Calculated properties

When the (100) facet of SnTe₃ (P4/nmm) (film 8.8 angstroms in thickness) is calculated with MACE-MPA-0 (machine-learned potential) (remark: doubtful: the cells may differ in a second way, such as a distortion that only some of them made, so their differences needn't come from the stated change), the surface energy is 0.2 J/m2.
We ran r2SCAN+D3(BJ)-ATM+SOC on the (311) facet of Cu3Au-type Pt₃Sn (film 3.6 angstroms in thickness) and found that its calculated bandgap is 0.0 eV.
When Fe₂AlSi (Pm3̄m) is calculated with r2SCAN+rVV10, the density of states N(E) averaged over approximately EF ± 0.4 eV is 0.802 states/eV per atom.
We ran HSE06 on a neutral vacancy on the platinum sublattice (next to 2 Ag and 10 Pt) in Pt₁₃Ag₃ (P6̄m2) (supercell size: 48 atoms) and found that its density of states N(E) averaged over approximately EF ± 0.4 eV is 0.727 states/eV per atom.